Simulation summary

Crystal & Space group & System & Functional & Remark & Result \\
\hline
Al$_{2}$In$_{3}$P$_{4}$Sb & R3m & +3% biaxial strain in the (0001) plane & DFT-PBEsol & - & atomic volume 26 Å3/atom \\
CuCs$_{4}$KO$_{2}$Se & P4/mmm & - & hybrid DFT (HSE06) & - & calculated electronic band gap 2.1 eV \\
YbNi2Si2 & I4/mmm & - & hybrid DFT (HSE06) & - & calculated electronic band gap 0.0 eV \\
Ga$_{3}$RhY$_{3}$Si$_{2}$ & P$\bar{6}$2m & - & SevenNet-0 (machine-learned potential) & - & elastic stiffness coefficient c$_{44}$ 37.64 GPa; VRH Poisson's ratio 0.378; longitudinal wave velocity of the polycrystalline aggregate 4.397 km s⁻¹; aggregate shear-wave velocity V$_{S}$ 1.951 km s⁻¹; Debye characteristic temperature from elastic data 243.8 K \\
LaBaSi$_{2}$ & Cmcm & - & DFT (LDA) & - & DOS near E$_{F}$ (about ±0.2 eV) 0.706 states/eV per atom \\
Cd$_{2}$Cs$_{2}$F$_{4}$BrCl & I4mm & - & r²SCAN+D4 & - & ΔH$_{f}$ -2.3 eV per atom \\
Ca2AuO2Br & R-3m & - & BLYP & doubtful & harmonic mean of the directional hole effective masses 7.620 m_0 \\
Al$_{8}$P$_{4}$As$_{3}$Sb & P3m1 & - & DFT (r2SCAN) & - & lowest zone-centre optic mode frequency (negative when imaginary) 37.04 cm^-1 \\
CuAgF$_{6}$ & P312 & - & r²SCAN+D4 & - & magnetization M 0.0 μB/atom \\
Cs$_{2}$SI$_{2}$Cl$_{2}$Br$_{2}$ & Fmmm & - & PET-MAD-S 1.6 (machine-learned potential) & - & VRH shear modulus G 8.81 GPa; Hill-averaged Young's modulus 22.16 GPa; highest Γ-point phonon frequency of the simulation cell 275.7 cm^-1; VRH Poisson's ratio 0.257; longitudinal wave velocity of the polycrystalline aggregate 2.575 km s⁻¹; aggregate shear-wave velocity V$_{S}$ 1.472 km s⁻¹ \\
Rh$_{9}$V$_{2}$Hf & P$\bar{3}$m1 & - & RPA@r²SCAN & - & excess enthalpy over a mechanical mixture of Pm$\bar{3}$m VRh$_{3}$ and Pm$\bar{3}$m HfRh$_{3}$ 6.431 meV/atom \\
CaSrBaF$_{6}$ & Imm2 & - & DFT-PBEsol & - & VRH shear modulus G 29.64 GPa; Hill-averaged Young's modulus 78.14 GPa; highest Γ-point phonon frequency of the simulation cell 343.9 cm^-1; excess enthalpy over a mechanical mixture of Immm Ba$_{2}$CaF$_{6}$ and Immm Sr$_{2}$CaF$_{6}$ 8.291 meV/atom; VRH Poisson's ratio 0.318; longitudinal wave velocity of the polycrystalline aggregate 5.058 km s⁻¹ \\
InSc$_{3}$Sr$_{2}$O$_{8}$ & Cm & - & DFT (r2SCAN) & - & CBM effective mass 1.04 m_0 \\
Cu$_{6}$RhAg$_{3}$ & Pm & - & PET-OMat-S (machine-learned potential) & - & bulk modulus 128 GPa \\
PdCsBr$_{3}$ & C2/m & - & DFT (r2SCAN) & - & cell length a 7.491 Å; b lattice parameter 10.87 Å; c 9.261 Å; theoretical density 4.239 g/cm³; mean nearest-neighbor separation 2.677 Å; β (conventional cell) 95.31 ° \\
CuSrF$_{4}$ & I4/mcm & - & hybrid DFT (HSE06) & - & magnetization M 0.2 μB/atom \\
GaLiSeS & I2$_{1}$2$_{1}$2$_{1}$ & +0.75% biaxial strain in the (001) plane & HSEsol & - & calculated electronic band gap 3.7 eV \\
Hg$_{4}$ZnBeTeSe$_{5}$ & Cm & - & DFT-PBEsol & - & ΔH$_{f}$ -0.3 eV per atom \\
Mg2Al2Te4Se & P-3m1 & -1% uniaxial strain along [1-100] & PET-OMAD-S+D3(BJ) (machine-learned potential) & without LO-TO splitting & ω$_{max}$(Γ) 418 cm^-1 \\
K2HfTeO6 & Fm-3m & - & DFT-PBEsol & - & VRH shear modulus G 114.6 GPa; Hill-averaged Young's modulus 279.7 GPa; elastic stiffness coefficient c$_{11}$ 374.7 GPa; elastic stiffness coefficient c$_{12}$ 62.64 GPa; elastic stiffness coefficient c$_{44}$ 93.05 GPa \\
Au$_{2}$TiSc & Pmma & - & SevenNet-l3i5 (machine-learned potential) & - & ΔH$_{f}$ -0.6 eV per atom \\
InRhO$_{4}$ & P2$_{1}$/c & - & rMS-RPBEl & doubtful: it includes the strain energy of another functional's geometry & ΔH$_{f}$ -0.8 eV per atom \\
Cu$_{3}$C & P6$_{3}$22 & - & vdW-DF-C09 & - & bulk modulus 169 GPa \\
AgPtSc$_{2}$ & P4/mmm & - & DFT-PBEsol & - & ΔH$_{f}$ -0.8 eV per atom \\